Task: estimate the HSE06+D3 result for GeF4 in No. 217 (under 1 GPa pressure).
Answer: calculated Eg (direct) 8.322 eV

Task: estimate the DFT-r2SCAN result for AgLaZnCa in No. 99.
Answer: c-axis resistivity scaling figure of merit (ρ0λ) 37.40 10⁻¹⁶ Ω m²